With rev-vdW-DF2, we obtain for NH2NH adsorbed on the MeCp-precovered Ir(111) surface (1.9 MeCp/nm²) (simulation cell of 1.61 nm² in the surface plane) a minimum bond length from adsorbed-species nitrogen to surface iridium of 2.11 angstrom, a N–H bond length in the adsorbate of 1.03 angstrom and an intramolecular N–N bond length of the adsorbed species of 1.45 angstrom.